First-principles data

[r2SCAN+rVV10] Y4NBr3Cl2 [C2/m]: interband imaginary permittivity ε″ at 0.5 eV = 1.4, interband imaginary permittivity ε″ at 0.75 eV = 0.87, interband imaginary permittivity ε″ at 1 eV = 2.1, interband imaginary permittivity ε″ at 1.25 eV = 6.2, interband imaginary permittivity ε″ at 1.5 eV = 16, interband imaginary permittivity ε″ at 2 eV = 5.7
[r2SCAN] ordered Zr0.2Ti0.8Fe [P4/mmm]: interband imaginary permittivity ε″ at 3 eV = 19, interband imaginary permittivity ε″ at 5 eV = 8.8
[r2SCAN] C14 CeOs2 [P63/mmc]: interband imaginary permittivity ε″ at 3 eV = 21, interband imaginary permittivity ε″ at 5 eV = 12
[r2SCAN] TaNb2Mo2 intermetallic [Cmcm]: interband imaginary permittivity ε″ at 3 eV = 20, interband imaginary permittivity ε″ at 5 eV = 21